Calculations on AuAg$_{2}$ in I4/mmm (+3% (001) biaxial strain) with HSEsol+SOC yield a N(E) within ~0.2 eV of E$_{F}$ of 0.224 states/eV per atom, a ⟨v$_{F}$⟩ of 12.74 10⁵ m/s and an average in-plane stress (σ$_{xx}$ + σ$_{yy}$)/2 (tensile > 0) of 3.027 GPa.
Calculations on PdTeO$_{3}$ in P2$_{1}$/m (-1% (001) biaxial strain) with GW (G0W0 from r2SCAN) yield a calculated bandgap of 1.62 eV.